DFT results

| formula | symmetry | case | functional | remark | result |
|---|---|---|---|---|---|
| UFe8Al4 | C2/m | - | LDA+SOC | doubtful | average DOS within approximately ±0.4 eV of the Fermi level 1.277 states/eV per atom; maximum atom-resolved spin moment 1.557 Bohr magnetons; maximum on-site orbital magnetic moment (absolute value) 0.682 Bohr magnetons |
| scandium zirconium oxide (Sc$_{2}$ZrO) | Cmmm, #65 | neutral Xe at an interstitial site (Xe$_{i}$), 36 atoms per supercell | r2SCAN | - | average DOS within approximately ±0.4 eV of the Fermi level 0.703 states/eV per atom |
| SrCa$_{2}$Cu$_{2}$ intermetallic | P4/mbm, #127 | Hf on the Sr site (Hf$_{Sr}$), 1 of 6 replaced | r2SCAN | - | cell parameter a 7.720 angstrom; lattice constant c 4.503 angstrom; mean dopant–neighbour distance over the 4 closest atoms 2.819 angstrom; relative variation of the volume per atom -4.013 % |
| potassium silver selenide (KAgSe) | P4/nmm, #129 | (100) slab, 13.3 Å thick | r2SCAN | - | electron affinity χ 2.7 eV |
| Ag$_{3}$Cu$_{2}$ intermetallic | P$\bar{3}$m1, #164 | - | BLYP | - | average DOS within approximately ±0.4 eV of the Fermi level 0.286 states/eV per atom |
| barium lutetium tungsten oxide (Ba$_{2}$LuWO$_{6}$) | Fm$\bar{3}$m, #225 | - | HISS | - | computed band-gap energy 0.0 eV |
| PbGeI$_{4}$ | C2/m, #12 | two-dimensional structure, thickness of 3 layers | r2SCAN+rVV10 | - | m$_{e}$* 0.25 m_e |
| VTc | Pm-3m | (110) surface, 10.6 Å film | HSE12s | - | average DOS within approximately ±0.2 eV of the Fermi level 0.498 states/eV per atom |